DFT results

optB88-vdW//rev-vdW-DF2 gives the reaction Mo(CH3)Cp2Cl* + H* → MoCp2Cl* + CH4* on Mo(110) (remark: the same calculation in rev-vdW-DF2 missed its lab check; the barrier may be far too high, as the path may not begin at the reactant's lowest pose) an activation barrier from the separately adsorbed reactants of 2.20 eV.
rev-vdW-DF2 predicts that the reaction Rh(acac)(cod)* + O* → Rh(cyclo[CH2CH2CHCHCH2CHCHCH])(acac)* + OH* on Rh(211) (acac: acetylacetonate, cod: 1,5-cyclooctadiene) (remark: this method missed its lab check; further bonds break past the saddle) has an activation barrier from the separately adsorbed reactants of 1.34 eV.
rev-vdW-DF2 predicts that the reaction acac* + HI* → Hacac* + I* on Ru(0001) (Hacac: acetylacetone (enol), acac: acetylacetonate) (remark: this method missed its lab check; a lower minimum lies just before the saddle; the top lies below the separated reactants or products) has an activation barrier from the separately adsorbed reactants of -0.10 eV.
optB88-vdW//rev-vdW-DF2 predicts that the reaction Al(N(CH3)2)* + H* → Al* + HN(CH3)2* on Al/Sc-terminated Al3Sc(111) (remark: the same calculation in rev-vdW-DF2 missed its lab check; the saddle is only one stage's, and another may be higher; a lower path, on which other bonds change too, may exist; DFT didn't follow the whole path) has an activation barrier from the separately adsorbed reactants of 1.48 eV.
RPBE//rev-vdW-DF2 gives the Langmuir–Hinshelwood step Ta(CH₃CH(CH₂)CH₃)Br₄(ad) + H(ad) → TaBr₄(ad) + CH₃CH(CH₃)CH₃(ad) on Al₃Ta(110) with Al termination an activation barrier from the separately adsorbed reactants of 0.58 eV.